Calculated properties

interstitial N at the coincidence interface of Si-terminated NiSi2(111) with O-terminated α-quartz SiO2(0001), 1 solute per 0.88 nm², 7:4 surface unit cell match, twist angle 19.1°, SiO₂ strain 2.4% and 2.4% by PBEsol (remark: not checked against measurements; an idealized interface, with no sites tried inside the SiO2; the partner has distorted) => interstitial segregation energy from bulk NiSi₂ at the lowest-energy segregation site (negative if exothermic) -2.53 eV
C interstitial at the coincidence-site interface between NiSi₂(111) (Si-terminated) and TiN(111) (N-terminated), most stable interstitial site, 0.88 nm² per solute atom, 7:12 coincidence of surface unit cells, 10.9° in-plane rotation, strain in TiN of -2.8% and -2.8% by r2SCAN (remark: not checked against measurements; an idealized interface, with no sites tried inside the TiN) => segregation energy, E_seg, with the solute at an interstitial site in bulk NiSi₂ as reference (negative for attraction) -2.31 eV